Ta6O (C2/m) | HSE06 | volume: 16 Å³/atom
double perovskite Sr2AlTaO6, +1% biaxial strain in the (110) plane | PET-OMat-S+D3(BJ) (machine-learned potential) | volume: 12 Å³/atom
PdGaSn (F-43m) | r²SCAN+D3(BJ)-ATM | volume: 20 Å³/atom
Pb2Ge3 (R3m) | r2SCAN | volume: 30 Å³/atom
CdPbBi2 (I-42d) | PBEsol | volume: 39 Å³/atom
InTaSe4 (P2/c), +2% uniaxial strain along [100] | r2SCAN | volume: 25 Å³/atom
VFeRhPt (Pmmm), -0.5% uniaxial strain along [001] | PET-OMat-S (machine-learned potential) | volume: 14 Å³/atom
V2NbCN2 (Imm2) | r²SCAN+SOC | volume: 10 Å³/atom
Mg3ZnO4 (Pm-3m), at 20 GPa | rigid-ion Morse (force field) | volume: 9 Å³/atom
RbHgInF6 (P312) | PBEsol | volume: 20 Å³/atom
RbSnInBr4Cl2 (C2) | r²SCAN+D3(BJ) | volume: 36 Å³/atom
BaSr2SnO (P4/mmm) | PBEsol | volume: 28 Å³/atom
TiNbRu3Ag (Amm2) | PBEsol | volume: 15 Å³/atom
Y2O2Te (I4/mmm), +1.6% biaxial strain in the (110) plane | PET-OMAD-S (machine-learned potential) | volume: 19 Å³/atom
NbPdCu4 (F-43m) | PBEsol | volume: 13 Å³/atom
TaZnRhAl (F-43m) | r2SCAN | volume: 15 Å³/atom